Calculated properties

We ran r2SCAN on Cs2NaLaP2 in Ibam and found that its formation energy from the elements is -0.8 eV/atom.
We ran r2SCAN on AcLiGeO₄ in #82 and found that its computed min. direct gap is 4.94 eV.
We ran r2SCAN on PdK₂I₂Br₄ in #8 and found that its mean atomic volume is 33 A^3/atom.
When delafossite silver chromite is calculated with r2SCAN+U+rVV10, the magnetic moment per atom is 0.0 Bohr magnetons per atom.